First-principles data

| compound | space group | functional | result | experiment |
|---|---|---|---|---|
| monoclinic rubidium lithium protactinium bromide (RbLi2PaBr8) | C2/m | r²SCAN+rVV10 | effective DOS Nv (T = 300 K) 2e+20 cm^-3; energy separation between the two highest valence bands 0.10 eV | - |
| BaCePt2As2 | P-3m1 | hybrid DFT (HSE06) | theoretical energy band gap 0.00 eV | - |
| Al2CO | I-42d | DFT (r2SCAN) | shear modulus μ 88.9 GPa; Young's modulus 227 GPa; ν 0.27; mass per unit volume 3.05 g cm⁻³; bulk modulus 166 GPa; elastic anisotropy index Aᵁ 2.1 | Al2CO (wurtzite type, P63mc): density 3.09 g/cm³ (X-ray density, x-ray diffraction) |
| orthorhombic barium calcium copper silicide (BaCaCuSi3) | Fmmm | DFT (r2SCAN) | L* 69; a* value -2; CIELAB b* -2; CIE 1976 a,b chroma 3 | - |
| orthorhombic O5SiZn2 | Imm2 | DFT (r2SCAN) | B/G 3.14; longitudinal wave velocity 6.24 km/s; S-wave velocity VS 2.95 km/s; average sound speed v_avg 3.32 km/s; θ_Debye 414 K; theoretical minimum κL 1.2 W/(m K) | - |
| tetragonal lanthanum gold aluminum silicide (La2Au4Al3Si) | P-4m2 | DFT (r2SCAN) | average interband contribution to Im(ε) in the 800–2500 nm range 27 | - |
| tetragonal intermetallic Ti4CoNi | P4/mmm | DFT (r2SCAN) | incompressibility 146 GPa | - |
| orthorhombic intermetallic TaNi2Ir | Amm2 | DFT (r2SCAN) | mean atomic volume 13.1 Å^3/atom | - |